formula & symmetry & system & method & remark & net moment [μB/atom] \\
\hline
cesium copper manganese chloride (Cs2CuMnCl6) & I4/mmm & (1 0 0) facet, d_slab = 7.2 Å & HISS & - & 0.40 \\
(1 1 1) intermetallic Rh3Ni surface & Pm-3m & d_slab = 6.4 Å & r2SCAN meta-GGA & - & 0.70 \\
TiPdIn & P-62m & (10-10) surface, 17.6 Å film & HSE06 hybrid DFT & - & 0.29 \\
cesium thallium manganese chloride (Cs2TlMnCl6) & - & (110) film, thickness t ≈ 8 Å (ordered-cell indices) & HSEsol & - & 0.40 \\
intermetallic Ti2VSn & - & (110) film, slab thickness of about 12 Å, indexed in the ordered cell, Sn atoms nearest the surface replaced with Si & GGA-PBEsol & - & 0.28 \\
K2OsBr6 (potassium hexabromoosmate) & C2/m & - & vdW-DF-C09 & - & 0.22 \\
intermetallic Zr2NiZn3 & - & (10-10) film, thickness t ≈ 9 Å (ordered-cell indices) & GGA-PBEsol & - & 0.17 \\
intermetallic VIn3Ga & R-3m & - & GGA-PBEsol & - & 0.16 \\
iron tin germanide (Fe3SnGe) & - & (10-11) film, slab thickness of about 8 Å, indexed in the ordered cell, Fe atoms nearest the surface replaced with Ru & HSE06 hybrid DFT & - & 1.43 \\
intermetallic IrCu & - & (110) film, film thickness ca. 8 Å, Miller indices {110} in the underlying tetragonal lattice, Ni substitution at the outermost Cu positions & HSE06 hybrid DFT & - & 0.48 \\
neodymium phosphide (NdP5) & P21/m & - & PBEsol+SOC & - & 0.52 \\
intermetallic TiMn2Ga3 & - & (100) film, film thickness ca. 8 Å, Miller indices {110} in the underlying tetragonal lattice, Al substitution at the outermost Ga positions & GGA-PBEsol & - & 0.73 \\
YbFe2Ge2 & I4/mmm & (100) surface, 7.7 Å film & r2SCAN meta-GGA & 4f moments left out & 0.79 \\
(11-20) intermetallic Ir2Co5 surface & R-3m & d_slab = 5.2 Å & optB88-vdW & - & 1.30 \\
intermetallic FeGa2Al6 & - & (10-10) film, thickness t ≈ 12 Å (ordered-cell indices) & SOGGA & - & 0.06 \\
AmCl3 (americium(III) chloride) & P63/m & (0001) facet, d_slab = 8.2 Å & r2SCAN+SOC & - & 1.46 \\
CdNiF4 & Cmmm & (010) surface, 10.4 Å film & GGA-PBEsol & - & 0.33 \\
FeCd4OSe4 & I-4 & - & r2SCAN meta-GGA & - & 0.40 \\
(1 1 0) ordered CoGa0.5Al0.5 surface & Fm-3m & d_slab = 4.0 Å & r2SCAN+SOC & - & 0.66 \\
neodymium yttrium sulfide (NdY3S6) & P21/m & - & GGA-PBEsol & - & 0.30 \\
manganese iron arsenide (MnFeAs) & P-62m & - & HISS & - & 1.97 \\
manganese bismuth oxide (MnBiO4) & I41/amd & (1 1 0) facet, d_slab = 5.1 Å & r2SCAN+rVV10 & - & 0.33 \\
(0 0 1) alpha-VSr2O4 surface & - & d_slab = 12.6 Å & GGA-PBEsol & doubtful: differences from other cells or methods may come from unequal k-meshes, smearings or other settings & 0.10 \\
(11-20) intermetallic Co3Cu surface & R-3m & d_slab = 3.7 Å & AM05 & - & 1.35 \\
francium iron fluoride (Fr3FeF6) & Fm-3m & (1 1 0) facet, d_slab = 6.8 Å & GGA-PBEsol & - & 0.50 \\
MnSi2 (manganese disilicide) & I4/mmm & - & DFT-LDA & - & 0.29 \\
intermetallic IrPt3Ni3 & R-3 & - & r2SCAN meta-GGA & - & 0.61 \\
VSiO3 & C2/c & - & HSE03 & not the ground state & 0.60 \\
intermetallic CoPtCu4Al & Pm & - & HSE06 hybrid DFT & doubtful: the cell isn't fully relaxed & 0.34 \\
intermetallic Co5In2Ni & Cm & - & SOGGA & - & 1.04 \\
intermetallic CrRu5Al4 & P4/mmm & - & GAM & - & 0.12 \\
scandium manganese ruthenium silicide (ScMnRuSi2) & I-4m2 & (1 0 0) facet, d_slab = 5.8 Å & HSE06 hybrid DFT & - & 0.67 \\